We ran DFT-r2SCAN on a dilute S solute in TiMoC2 in R-3m and found that its heat of solution of S on C's site is -0.36 eV, its heat of solution of S on C's site at saturation is 1.56 eV and its change of volume by one atom of S on C's site is 11.7 Å³.